First-principles data

Task: estimate the r2SCAN+rVV10 result for 16-formula-unit rock-salt MgO supercell with 2 Li_Mg and 2 F_O (lowest arrangement found, stress-free, space group Fmmm) (remark: not checked against measurements).
Answer: mean magnesium–ligand distance 2.085 Å, length of the shortest bond to any magnesium atom 2.011 Å, effective number of nearest neighbors around Mg 6, maximum displacement of magnesium atoms from their ideal sites 0.07 Å, mean lithium–ligand distance 2.079 Å and length of the shortest bond to any lithium atom 1.980 Å